Relaxed structures from a DFT study of HCO adsorbed on Mo(110) precovered with 1.7 C6H6 per nm²

They can include metastable forms and reference structures, such as a clean host or a free molecule. Learned potentials proposed many of the starting structures, and made any amorphous part.

A slab (C19H19Mo100O), relaxed in rev-vdW-DF2 with the first 50 atoms held:
139
Lattice="13.6343 0 0 -4.5448 12.8545 0 0 0 22.5" pbc="T T F"
Mo 0 0 6
Mo 2.727 0 6
Mo 5.454 0 6
Mo 8.181 0 6
Mo 10.907 0 6
Mo -0.909 2.571 6
Mo 1.818 2.571 6
Mo 4.545 2.571 6
Mo 7.272 2.571 6
Mo 9.998 2.571 6
Mo -1.818 5.142 6
Mo 0.909 5.142 6
Mo 3.636 5.142 6
Mo 6.363 5.142 6
Mo 9.089 5.142 6
Mo -2.727 7.713 6
Mo 0 7.713 6
Mo 2.727 7.713 6
Mo 5.454 7.713 6
Mo 8.181 7.713 6
Mo -3.636 10.284 6
Mo -0.909 10.284 6
Mo 1.818 10.284 6
Mo 4.545 10.284 6
Mo 7.272 10.284 6
Mo 0.909 1.286 8.226
Mo 3.636 1.286 8.226
Mo 6.363 1.286 8.226
Mo 9.089 1.286 8.226
Mo 11.816 1.286 8.226
Mo 0 3.856 8.226
Mo 2.727 3.856 8.226
Mo 5.454 3.856 8.226
Mo 8.181 3.856 8.226
Mo 10.907 3.856 8.226
Mo -0.909 6.427 8.226
Mo 1.818 6.427 8.226
Mo 4.545 6.427 8.226
Mo 7.272 6.427 8.226
Mo 9.999 6.427 8.226
Mo -1.818 8.998 8.226
Mo 0.909 8.998 8.226
Mo 3.636 8.998 8.226
Mo 6.363 8.998 8.226
Mo 9.089 8.998 8.226
Mo -2.727 11.569 8.226
Mo 0 11.569 8.226
Mo 2.727 11.569 8.226
Mo 5.454 11.569 8.226
Mo 8.181 11.569 8.226
Mo 0.011 0.013 10.442
Mo 4.556 2.548 10.449
Mo -0.91 2.579 10.431
Mo 1.804 2.586 10.448
Mo 7.27 2.574 10.433
Mo 0.912 5.147 10.426
Mo 9.1 5.148 10.446
Mo 2.707 7.716 10.444
Mo 5.413 7.687 10.409
Mo 10.89 7.716 10.44
Mo -0.916 10.284 10.441
Mo 0.901 12.847 10.439
Mo 2.736 0.007 10.462
Mo 10 2.573 10.478
Mo -1.805 5.144 10.47
Mo 3.641 5.113 10.465
Mo 6.383 5.133 10.456
Mo -0.022 7.721 10.472
Mo 8.152 7.716 10.478
Mo -3.628 10.274 10.463
Mo 1.811 10.297 10.471
Mo 4.561 10.278 10.46
Mo 7.273 10.303 10.464
Mo 3.635 12.844 10.471
Mo 6.385 12.848 10.472
Mo -0.92 6.436 12.537
Mo 9.11 1.23 12.573
Mo 0.917 1.282 12.619
Mo 3.625 1.349 12.558
Mo 2.741 3.892 12.558
Mo 10.896 3.889 12.639
Mo 1.816 6.439 12.571
Mo 7.245 6.425 12.58
Mo 9.976 6.448 12.573
Mo 4.526 6.469 12.557
Mo 6.298 8.914 12.635
Mo 3.63 9 12.61
Mo 9.039 9.013 12.596
Mo 2.784 11.536 12.568
Mo 8.205 11.532 12.646
Mo -2.736 11.588 12.627
Mo 6.37 1.291 12.659
Mo 11.831 1.338 12.692
Mo 8.16 3.848 12.702
Mo 0.032 3.889 12.702
Mo 5.417 3.867 12.729
Mo -1.839 8.987 12.725
Mo 0.926 8.993 12.653
Mo 0.007 11.579 12.703
Mo 5.447 11.594 12.689
C 7.45 9.899 14.131
O 6.916 11.22 14.257
C 7.928 2.116 14.615
C -0.272 1.283 14.775
C 6.656 1.431 14.843
C 5.459 2.223 14.807
C 0.579 2.462 14.785
C 11.358 2.735 14.762
C 12.212 3.918 14.771
C -0.309 8.999 14.777
C 0.515 10.205 14.774
C -2.362 10.39 14.798
C -1.541 11.592 14.77
C 11.934 1.419 14.905
H 8.812 1.503 14.889
C 8.027 3.551 14.884
C 5.515 3.677 14.915
C 0.004 3.775 14.926
C 6.813 4.315 14.878
C -1.74 9.1 14.944
C -0.108 11.499 14.913
H 0.154 0.336 15.118
H 4.519 1.753 15.13
H 1.614 2.347 15.12
H 11.775 4.855 15.127
H 0.155 8.073 15.13
H 7.867 9.568 15.101
H 1.542 10.116 15.14
H -3.392 10.48 15.148
H -1.999 12.524 15.117
H 10.353 2.849 15.159
H 6.864 5.357 15.215
H 6.667 0.455 15.331
H 11.368 0.617 15.381
H 8.892 3.977 15.395
H 4.683 4.207 15.382
H 0.578 4.564 15.412
H -2.283 8.297 15.442
H 0.422 12.29 15.442

A slab (C19H19Mo100O), relaxed in rev-vdW-DF2 with the first 50 atoms held:
139
Lattice="13.6343 0 0 -4.5448 12.8545 0 0 0 22.5" pbc="T T F"
Mo 0 0 6
Mo 2.727 0 6
Mo 5.454 0 6
Mo 8.181 0 6
Mo 10.907 0 6
Mo -0.909 2.571 6
Mo 1.818 2.571 6
Mo 4.545 2.571 6
Mo 7.272 2.571 6
Mo 9.998 2.571 6
Mo -1.818 5.142 6
Mo 0.909 5.142 6
Mo 3.636 5.142 6
Mo 6.363 5.142 6
Mo 9.089 5.142 6
Mo -2.727 7.713 6
Mo 0 7.713 6
Mo 2.727 7.713 6
Mo 5.454 7.713 6
Mo 8.181 7.713 6
Mo -3.636 10.284 6
Mo -0.909 10.284 6
Mo 1.818 10.284 6
Mo 4.545 10.284 6
Mo 7.272 10.284 6
Mo 0.909 1.286 8.226
Mo 3.636 1.286 8.226
Mo 6.363 1.286 8.226
Mo 9.089 1.286 8.226
Mo 11.816 1.286 8.226
Mo 0 3.856 8.226
Mo 2.727 3.856 8.226
Mo 5.454 3.856 8.226
Mo 8.181 3.856 8.226
Mo 10.907 3.856 8.226
Mo -0.909 6.427 8.226
Mo 1.818 6.427 8.226
Mo 4.545 6.427 8.226
Mo 7.272 6.427 8.226
Mo 9.999 6.427 8.226
Mo -1.818 8.998 8.226
Mo 0.909 8.998 8.226
Mo 3.636 8.998 8.226
Mo 6.363 8.998 8.226
Mo 9.089 8.998 8.226
Mo -2.727 11.569 8.226
Mo 0 11.569 8.226
Mo 2.727 11.569 8.226
Mo 5.454 11.569 8.226
Mo 8.181 11.569 8.226
Mo 0.023 0.037 10.386
Mo 2.713 0.01 10.447
Mo 7.274 2.549 10.449
Mo 1.831 2.576 10.443
Mo 3.649 5.141 10.436
Mo 9.095 5.137 10.446
Mo -2.723 7.718 10.448
Mo 5.431 7.709 10.447
Mo 1.829 10.286 10.437
Mo 3.669 12.851 10.448
Mo 5.452 0.006 10.472
Mo 4.542 2.582 10.46
Mo 9.984 2.568 10.455
Mo 12.717 2.578 10.475
Mo 0.922 5.132 10.468
Mo 6.376 5.124 10.466
Mo 11.805 5.161 10.453
Mo -0.005 7.695 10.451
Mo 2.7 7.708 10.453
Mo 8.183 7.701 10.472
Mo -3.638 10.293 10.463
Mo -0.899 10.271 10.457
Mo 4.556 10.28 10.497
Mo 7.265 10.275 10.468
Mo 6.383 12.84 10.477
Mo 6.39 1.276 12.562
Mo 9.122 1.266 12.59
Mo 11.838 1.253 12.566
Mo 5.469 3.828 12.584
Mo -0.024 3.883 12.581
Mo -0.897 6.429 12.575
Mo 1.838 6.402 12.578
Mo 4.555 6.412 12.561
Mo 7.213 6.445 12.606
Mo -1.856 8.989 12.576
Mo 9.063 9.001 12.611
Mo -2.705 11.548 12.58
Mo -0.041 11.555 12.579
Mo 8.265 11.63 12.609
Mo 0.941 1.281 12.683
Mo 3.669 1.264 12.746
Mo 2.733 3.846 12.694
Mo 8.192 3.849 12.684
Mo 9.986 6.403 12.691
Mo 3.605 8.928 12.712
Mo 6.397 8.945 12.7
Mo 0.906 9.003 12.694
Mo 2.775 11.556 12.671
Mo 5.448 11.55 12.684
Mo 10.94 3.837 12.751
C 7.749 10.221 14.131
O 6.325 10.317 14.257
C 1.152 3.092 14.611
C 8.369 5.579 14.615
C 0.995 10.666 14.603
C 9.391 3.334 14.843
C 2.156 0.847 14.897
C 3.487 1.427 14.936
C 0.982 1.663 14.873
C 3.606 2.878 14.853
H 0.27 3.728 14.854
C 2.443 3.72 14.878
C 10.717 3.935 14.934
C 8.21 4.15 14.87
C 10.82 5.383 14.895
H 7.478 6.201 14.865
C 9.659 6.218 14.878
C 2.124 8.481 14.851
C 3.419 9.137 14.919
C 0.904 9.237 14.884
C 3.456 10.588 14.919
H 0.075 11.242 14.852
C 2.262 11.361 14.858
H 8.186 9.928 15.103
H 9.303 2.291 15.175
H 4.556 3.312 15.191
H -1.868 5.822 15.234
H 2.081 7.432 15.17
H -2.491 12.664 15.234
H 0.059 1.291 15.321
H 7.297 3.773 15.334
H 2.493 4.703 15.349
H 9.692 7.206 15.341
H 0.007 8.814 15.338
H 4.366 11.059 15.295
H 2.248 12.356 15.307
H 4.284 0.868 15.433
H 11.51 3.367 15.427
H 4.259 8.601 15.368

A slab (C19H19Mo100O), relaxed in rev-vdW-DF2 with the first 50 atoms held:
139
Lattice="13.6343 0 0 -4.5448 12.8545 0 0 0 22.5" pbc="T T F"
Mo 0 0 6
Mo 2.727 0 6
Mo 5.454 0 6
Mo 8.181 0 6
Mo 10.907 0 6
Mo -0.909 2.571 6
Mo 1.818 2.571 6
Mo 4.545 2.571 6
Mo 7.272 2.571 6
Mo 9.998 2.571 6
Mo -1.818 5.142 6
Mo 0.909 5.142 6
Mo 3.636 5.142 6
Mo 6.363 5.142 6
Mo 9.089 5.142 6
Mo -2.727 7.713 6
Mo 0 7.713 6
Mo 2.727 7.713 6
Mo 5.454 7.713 6
Mo 8.181 7.713 6
Mo -3.636 10.284 6
Mo -0.909 10.284 6
Mo 1.818 10.284 6
Mo 4.545 10.284 6
Mo 7.272 10.284 6
Mo 0.909 1.286 8.226
Mo 3.636 1.286 8.226
Mo 6.363 1.286 8.226
Mo 9.089 1.286 8.226
Mo 11.816 1.286 8.226
Mo 0 3.856 8.226
Mo 2.727 3.856 8.226
Mo 5.454 3.856 8.226
Mo 8.181 3.856 8.226
Mo 10.907 3.856 8.226
Mo -0.909 6.427 8.226
Mo 1.818 6.427 8.226
Mo 4.545 6.427 8.226
Mo 7.272 6.427 8.226
Mo 9.999 6.427 8.226
Mo -1.818 8.998 8.226
Mo 0.909 8.998 8.226
Mo 3.636 8.998 8.226
Mo 6.363 8.998 8.226
Mo 9.089 8.998 8.226
Mo -2.727 11.569 8.226
Mo 0 11.569 8.226
Mo 2.727 11.569 8.226
Mo 5.454 11.569 8.226
Mo 8.181 11.569 8.226
Mo 0.022 0.008 10.447
Mo 4.552 2.567 10.435
Mo 9.997 2.557 10.437
Mo -1.812 5.136 10.433
Mo 0.879 5.108 10.387
Mo 0.02 7.697 10.445
Mo 8.162 7.712 10.448
Mo 4.568 10.298 10.449
Mo 7.29 10.283 10.438
Mo -1.809 12.837 10.448
Mo 8.163 0.017 10.457
Mo 1.814 2.567 10.473
Mo 7.262 2.59 10.463
Mo 12.702 2.558 10.462
Mo 3.638 5.142 10.473
Mo 9.1 5.129 10.464
Mo 6.368 5.152 10.451
Mo -2.724 7.716 10.475
Mo 2.739 7.71 10.466
Mo 5.435 7.716 10.485
Mo -3.63 10.294 10.458
Mo -0.891 10.273 10.467
Mo 1.832 10.276 10.458
Mo 6.383 12.847 10.471
Mo 0.898 12.852 10.458
Mo 0.929 1.269 12.563
Mo 9.109 1.283 12.563
Mo 11.838 1.278 12.596
Mo 8.185 3.821 12.587
Mo 2.713 3.888 12.578
Mo 1.783 6.372 12.602
Mo 7.272 6.417 12.573
Mo 9.963 6.423 12.579
Mo -1.761 8.986 12.573
Mo 0.94 9.003 12.63
Mo 0.052 11.547 12.59
Mo 2.764 11.535 12.6
Mo -2.7 11.553 12.587
Mo 5.411 11.59 12.6
Mo 3.667 1.264 12.681
Mo 0.032 3.827 12.734
Mo 5.444 3.856 12.688
Mo 10.913 3.857 12.676
Mo -0.889 6.384 12.686
Mo 4.598 6.459 12.668
Mo 3.614 9.038 12.68
Mo 6.445 9.046 12.662
Mo 9.155 8.967 12.744
Mo 8.201 11.572 12.67
Mo 6.384 1.264 12.75
C 2.388 7.702 14.127
O 3.805 7.706 14.278
C 3.886 3.123 14.605
C 11.052 5.519 14.61
C 6.611 10.767 14.61
C 6.336 2.901 14.849
C 12.067 3.266 14.792
C 9.075 10.601 14.837
C 4.883 0.869 14.89
C 6.212 1.452 14.934
C 3.708 1.691 14.861
C 5.178 3.749 14.877
H 3.006 3.761 14.854
C -0.236 3.86 14.929
C 10.89 4.091 14.862
C -0.135 5.303 14.94
C -1.284 6.148 14.878
H 10.161 6.137 14.862
C 7.66 8.548 14.895
C 8.978 9.151 14.933
C 6.472 9.338 14.866
H 5.713 11.378 14.864
C 7.896 11.422 14.854
H 11.966 2.219 15.114
H 1.904 8.041 15.065
H 7.291 3.331 15.18
H 7.576 7.505 15.219
H -3.615 11.052 15.17
H 0.239 12.691 15.242
H 2.793 1.334 15.339
H 9.979 3.708 15.325
H 5.227 4.732 15.348
H 0.805 5.734 15.29
H -1.245 7.136 15.343
H 5.534 8.933 15.25
H 7.926 12.402 15.332
H 7.015 0.882 15.409
H 0.543 3.283 15.433
H 9.791 8.607 15.42

A slab (C19H19Mo100O), relaxed in rev-vdW-DF2 with the first 50 atoms held:
139
Lattice="13.6343 0 0 -4.5448 12.8545 0 0 0 22.5" pbc="T T F"
Mo 0 0 6
Mo 2.727 0 6
Mo 5.454 0 6
Mo 8.181 0 6
Mo 10.907 0 6
Mo -0.909 2.571 6
Mo 1.818 2.571 6
Mo 4.545 2.571 6
Mo 7.272 2.571 6
Mo 9.998 2.571 6
Mo -1.818 5.142 6
Mo 0.909 5.142 6
Mo 3.636 5.142 6
Mo 6.363 5.142 6
Mo 9.089 5.142 6
Mo -2.727 7.713 6
Mo 0 7.713 6
Mo 2.727 7.713 6
Mo 5.454 7.713 6
Mo 8.181 7.713 6
Mo -3.636 10.284 6
Mo -0.909 10.284 6
Mo 1.818 10.284 6
Mo 4.545 10.284 6
Mo 7.272 10.284 6
Mo 0.909 1.286 8.226
Mo 3.636 1.286 8.226
Mo 6.363 1.286 8.226
Mo 9.089 1.286 8.226
Mo 11.816 1.286 8.226
Mo 0 3.856 8.226
Mo 2.727 3.856 8.226
Mo 5.454 3.856 8.226
Mo 8.181 3.856 8.226
Mo 10.907 3.856 8.226
Mo -0.909 6.427 8.226
Mo 1.818 6.427 8.226
Mo 4.545 6.427 8.226
Mo 7.272 6.427 8.226
Mo 9.999 6.427 8.226
Mo -1.818 8.998 8.226
Mo 0.909 8.998 8.226
Mo 3.636 8.998 8.226
Mo 6.363 8.998 8.226
Mo 9.089 8.998 8.226
Mo -2.727 11.569 8.226
Mo 0 11.569 8.226
Mo 2.727 11.569 8.226
Mo 5.454 11.569 8.226
Mo 8.181 11.569 8.226
Mo -0.896 2.57 10.427
Mo 4.561 2.564 10.448
Mo 10.017 2.581 10.445
Mo 0.911 5.136 10.425
Mo 6.37 5.134 10.437
Mo 9.074 5.151 10.45
Mo 2.728 7.713 10.435
Mo 8.176 7.711 10.445
Mo 1.813 10.233 10.401
Mo -3.628 10.287 10.431
Mo 2.712 0.007 10.458
Mo 8.184 0.006 10.476
Mo 10.887 0.001 10.475
Mo 1.823 2.584 10.46
Mo 7.287 2.572 10.468
Mo 3.634 5.138 10.472
Mo -1.821 5.154 10.482
Mo -0.001 7.676 10.461
Mo 5.452 7.717 10.48
Mo 10.893 7.73 10.456
Mo -0.891 10.26 10.465
Mo 4.531 10.301 10.459
Mo 7.268 10.284 10.474
Mo 0.917 12.841 10.454
Mo 9.07 12.852 10.454
Mo 3.696 1.265 12.59
Mo 6.396 1.3 12.643
Mo 2.766 3.811 12.58
Mo 5.465 3.847 12.589
Mo 8.204 3.844 12.59
Mo 10.877 3.858 12.571
Mo -0.91 6.44 12.575
Mo 4.582 6.367 12.588
Mo -1.829 9.008 12.581
Mo 6.322 9.053 12.59
Mo 2.638 11.519 12.617
Mo -2.72 11.56 12.565
Mo -0.004 11.589 12.579
Mo 8.198 11.579 12.578
Mo 0.96 1.256 12.74
Mo 9.068 1.313 12.676
Mo 11.88 1.316 12.657
Mo 0.032 3.832 12.65
Mo 1.818 6.427 12.655
Mo 7.28 6.437 12.696
Mo 10.03 6.411 12.749
Mo 0.882 9.002 12.74
Mo 3.606 8.982 12.697
Mo 9.081 8.996 12.689
Mo 5.473 11.58 12.663
C 7.758 0.052 14.13
O 4.636 12.813 14.259
C 12.036 3.019 14.599
C 3.352 7.141 14.613
C 7.526 8.262 14.617
C 0.86 2.825 14.85
H 11.142 3.635 14.848
C -0.305 3.666 14.837
C 2.054 6.511 14.844
C 0.893 7.359 14.799
C 13.059 0.786 14.863
C 0.751 1.378 14.927
C 11.881 1.594 14.86
C 8.533 6.014 14.895
H 4.222 6.498 14.87
C 9.863 6.597 14.935
C 7.357 6.832 14.881
C 9.981 8.048 14.858
C 3.518 8.569 14.89
C 1.012 8.808 14.924
H 6.651 8.9 14.871
C 8.82 8.888 14.879
C 2.344 9.384 14.917
H 7.314 0.369 15.093
H -0.068 6.927 15.117
H 10.94 1.196 15.248
H 1.809 3.255 15.193
H 8.434 4.979 15.24
H -2.702 8.486 15.186
H 8.419 12.598 15.19
H -0.271 4.636 15.337
H 2.001 5.532 15.322
H 8.873 9.877 15.337
H 2.441 10.414 15.27
H 1.558 0.818 15.403
H 10.661 6.038 15.431
H 6.454 6.468 15.373
H 4.424 8.931 15.377
H 0.21 9.363 15.415
